Q: What does transition-state theory on ωB97M-V//r2SCAN+rVV10 give for the reaction C5H13O2Si* + H2O → C5H14O3Si + H* at a full inhibitor layer of trimethoxy(propyl)silane (bound by Si(nPr)(OMe)3 + H* → SiC5H13O2* + CH4O; 2.8 per nm²) on amorphous SiO2 surface bearing 4.1 OH groups per nm² (1.45 nm² slab cell, gas phase at 10 Pa) (remark: r2SCAN+rVV10 missed its lab check on layers' densities and losses; one patch of a glass that a learned potential made; the slab has a lower form)?
A: The Arrhenius activation energy of the reaction from the adsorbed state at 250 °C is 1.35 eV, the log k (base 10, k in s⁻¹) for the surface reaction from the adsorbed state at 250 °C is -1.6, the base-10 logarithm of the reverse rate coefficient in s⁻¹ at 250 °C is 4.0, the log10(k_des/s⁻¹) of the gaseous product at 250 °C is 12.5 and the log10 γ (γ = reaction probability per collision) at 250 °C is -14.6.